Simulation summary

HfN/HfO2 (1.8 nm)/SiO2 (0.7 nm) with 1 N in the oxygen plane | PBEsol interface line-up with HSE06 oxide band edges | EWF: 3.84 eV
MoC metal gate on 2.8 nm of HfO2 over 0.7 nm of SiO2 with 1 aluminum atom(s) in the capping plane and with 3 oxygen-plane and 4 contact-plane sites vacant | PBEsol interface line-up with HSE06 oxide band edges | EWF: 4.97 eV
TiN on 2.8 nm HfO2 and 0.4 nm SiO2, cap plane with 1 Sc, oxygen plane with 3 N, contact plane with 4 Re | PBEsol interface line-up with HSE06 oxide band edges | EWF: 4.64 eV
TaC/HfO2 (1.2 nm)/SiO2 (0.4 nm) with 3 C in the oxygen plane | PBEsol interface lineup with HSE06 oxide band edges | EWF: 4.60 eV